First-principles data

orthorhombic GaLaOSe2 in Pca2_1, (110) surface, terminated by LaSe over Ga / r²SCAN / E_surf 0.6 J/m^2
cubic ordered In0.875Al0.125P in F-43m, Sn on the In site, 4a site (0, 0, 0), most favorable growth conditions for the defect / r²SCAN+rVV10 with HSE06 band edges / formation energy in the +1 charge state with the Fermi level at the valence band maximum -0.90 eV / formation energy in the 0 charge state with the Fermi level at the valence band maximum 0.78 eV / formation energy in the -1 charge state with the Fermi level at the valence band maximum 3.03 eV
trigonal Nb3TeI7 in P3m1, F on the I site, 3d site at (0.83, 0.17, 0.74) / r²SCAN+rVV10 with HSE06 band edges / photoluminescence linewidth at 300 K for recombination of a conduction-band electron with the defect in charge state +1 0.26 eV
monoclinic CaH2P2O7 (calcium dihydrogen pyrophosphate) in C2/c, Na on the Ca site / r²SCAN with HSE06 band edges (remark: further charges may be stable) / photoluminescence linewidth at 300 K for recombination of a conduction-band electron with the defect in charge state 0 1.02 eV
monoclinic C3H6Br2Cu2N6 in P2_1/m / r²SCAN+rVV10 / area-normalized exfoliation energy 15.2 meV/Å² / E_exfoliation 24 meV per atom / monolayer E_vac − E_VBM 4.36 eV / electron affinity of the monolayer 1.47 eV / vertical distance between the top and bottom atoms of a layer 7.43 Å
monoclinic Ti2In2O7 in C2/m, In interstitial / r²SCAN with HSE06 band edges / unpaired electron count at charge +3 0.00 / unpaired electron count at charge +1 0.00 / unpaired electron count at charge 0 1 / unpaired electron count at charge -1 0.00
ZrCuSiAs-type MnLaAsO in P4/nmm, (100) surface, terminated by MnLaAsO over MnLaAsO / r²SCAN / Mn magnetic moment (topmost sites, within atomic spheres) 3.96 μ_B
scandium orthoaluminate perovskite in Pnma, Al/Sc site exchange, charge: 0 / r²SCAN / ΔE for site exchange of a nearby atom pair 2.11 eV
tetragonal GaPt3 in I4/mcm, (101) surface, terminated by Pt over PtGa / r²SCAN / E_surf 1.6 J/m^2
α-manganese(IV) fluoride, (101) surface, terminated by 2 F (out of 3 F) over F, F (out of 3 F) and Mn, from the bulk band edges / HSE / IP 11.9 eV
hexagonal Al23V4 in P6_3/mmc, (10-11) surface, terminated by 3 Al (out of 5 Al) over 3 Al, 2 Al, 2 V, VAl6, 2 V, 2 Al, 3 Al, 5 Al and VAl2 / r²SCAN / work function 4.2 eV
ScRhTe in F-43m, (110) surface, ending in ScRhTe over ScRhTe, from the bulk band edges / HSE / IP 3.6 eV
monoclinic NbCuO3 in C2/m, Cu monovacancy, 4g site at (0, 0.15, 0) / r²SCAN with HSE06 band edges (remark: further charges may be stable) / acceptor level (0/-) above Ev 0.51 eV / acceptor level (0/-) below Ec 1.70 eV
hexagonal Sr3SbBO3 in P6_3/mmc, Tb on the Sr site, 2b site (0, 0, 0.25), under growth conditions most favorable to the defect / r²SCAN with HSE06 band edges (remark: further charges may be stable) / formation energy with the Fermi level at midgap 0.76 eV
Zr3SnO8 in P-43m, (111) surface, ending in 3 O over O, from the bulk band edges / r²SCAN / E_vac − E_CBM 2.6 eV
monoclinic C12H18Br4 in Cc, H monovacancy, 4a (0.39, 0.4, 0.06) / DD-RSH-CAM (remark: further charges may be stable) / donor level (+/0) above Ev 1.78 eV / donor level (+/0) below Ec 5.45 eV / acceptor level (0/-) above Ev 4.14 eV / acceptor level (0/-) below Ec 3.09 eV